Computed values

MoWGeSi3 (P4mm, No. 99), neutral Mo_W, 24-atom supercell, elemental reference states / DFT-PBEsol / formation energy: -0.48 eV
Zn2HgS3 (010) surface (Fdd2, No. 43), 11.7 Å thick film / DFT-PBEsol / surface energy: 0.37 J/m²
MgLiH3 (R-3, No. 148), Co_Li, 1 of 8 replaced / SevenNet-l3i5 (machine-learned potential) / substitution energy: 0.78 eV
In4NP2As (Pm, No. 6), neutral As_N, 32-atom supercell, elemental reference states / r²SCAN+D3(BJ)-ATM+SOC (remark: doubtful: it includes the strain energy of another functional's geometry) / formation energy: -1.82 eV
AgBO2 (C2/c) / HSE06+BSE / refractive index at 589 nm with excitons: 1.987
RuNaF6 (R-3, No. 148), Fe_Ru, 1 of 4 replaced / DD-r²SCANH / theoretical gap between filled and empty levels: 5.827 eV / net spin moment of the cell: 12 μB / largest spin moment on one atom: 3.336 μB
Sc5Ga2Te (Fmmm), Al substituting for Ga, 1 in 8 / DFT-PBEsol / substitution energy: 0.64 eV
ordered Na0.75Li0.25S (C222, No. 21) / MACE-MPA-0 (machine-learned potential) / shear modulus (Hill average): 8.72 GPa / Young's modulus (Hill average): 23.70 GPa / highest zone-centre vibration of the computed cell: 479.7 cm⁻¹ / energy of mixing from LiS and NaS in the I4/mmm structure: 14.23 meV/atom / Poisson's ratio (Hill average): 0.358 / longitudinal speed of sound in a polycrystal: 4.979 km/s
In11Sr3 (C2/m, No. 12) / DFT-PBEsol / lattice constant a: 12.30 Å / lattice constant b: 14.15 Å / lattice constant c: 4.820 Å
ordered PtS0.75Se1.25 (Pm, No. 6) / HSE06+D3 / theoretical smallest direct gap: 0.996 eV
HfSi3Ge3C7 (Cm) / GFN1-xTB (tight binding) (remark: doubtful: it includes the strain energy of another functional's geometry) / energy of mixing from HfSi6C7 and HfGe6C7 in the Imm2 structure: -130.0 meV/atom
Ni2PdCo2 (10-11) surface (R-3m, No. 166), 6.6 Å thick film / r²SCAN+rVV10 / density of states within about 0.2 eV of the Fermi level: 1.035 states/eV per atom / spin polarisation near the Fermi level: -71.75 % / largest spin moment on one atom: 2.070 μB
NiCr2B2 (Immm, No. 71), Co_Ni, 1 of 7 replaced / DFT (r2SCAN) / substitution energy: 0.16 eV
Ir2Si (Pnma, No. 62), As_Si, 1 of 8 replaced / OFR2 / density of states within about 0.4 eV of the Fermi level: 0.513 states/eV per atom
α-OsP4 (010) surface, 9.3 Å thick film / hybrid DFT (HSE06) / ionization energy: 5.89 eV
Al5Ir4Ti (P4/mmm, No. 123) / hybrid DFT (HSE06) / density of states within about 0.2 eV of the Fermi level: 0.203 states/eV per atom
Cu5CsSe3 (100) surface (Pmma, No. 51), 19.8 Å thick film / hybrid DFT (HSE06) / ionization energy: 4.72 eV
Ag2Al3 (R-3m) / DFT-PBEsol / density of states within about 0.2 eV of the Fermi level: 0.336 states/eV per atom
ZrFe4Si2 (P42/mnm), (001) surface, 3.7 Å film / DFT-PBEsol / surface energy: 2.72 J/m²
SnZnRhRu (F-43m, No. 216), neutral V_Sn, 32-atom supercell, elemental reference states / MACE-MPA-0 (machine-learned potential) / formation energy: 3.40 eV
GaPdSc (P-6m2, No. 187), neutral V_Pd, periodic cell with 36 atoms / HISS / density of states within about 0.4 eV of the Fermi level: 0.386 states/eV per atom
Zn5AuPd4 (110) surface (P4/mmm, No. 123), 4.1 Å thick film / DFT (r2SCAN) / theoretical band gap: 0.00 eV
Bi2Fe (101) surface (I4/mcm, No. 140), 8.7 Å thick film / HSE12 (remark: doubtful: it includes the strain energy of another functional's geometry) / surface energy: 0.37 J/m²
Ga6P3As2Sb (Pm, No. 6), neutral V_Ga (site 3 of 6), 24-atom supercell, elemental reference states / hybrid DFT (HSE06) (remark: doubtful: it includes the strain energy of another functional's geometry) / formation energy: 3.53 eV